crystal & case & method & remark & ETS − E(gas-phase reactant) [eV] \\
\hline
reaction MoCp2Cl2* → MoCpCl2* + (Cp)* on Mo(110) precovered with 11.4 H per nm² & A = 1.75 nm² & RPBE//rev-vdW-DF2 & any barrier to entering the layer is left out; DFT didn't follow the whole path & 1.04 \\